crystal	case	functional	remark	harmonic wavenumber [cm-1]
amorphous SiO2 with 4.1 OH per nm²	band of the symmetric C-H stretch of CH3 bonded to C (mixed with the antisymmetric C-H stretch of CH2 bonded to C and N; the higher in wavenumber of 2 such; one mode per cell) at the reacting site before the step (O)2Hf(NEtMe)2* + H2O → (O)2Hf(NEtMe)(OH)* + HNEtMe (earlier: Hf(NEtMe)4 binds at O-H and loses NEtMe as HNEtMe, then the grafted group loses NEtMe as HNEtMe to another O-H), 1.5 nm² cell	PBEsol	such values missed their lab check in r2SCAN+rVV10; one small patch, and a learned potential made the glass	2957